We ran DFT-HSE06 on Ba4Au2AsP [P2/m] and found that its calculated smallest direct gap is 1.186 eV.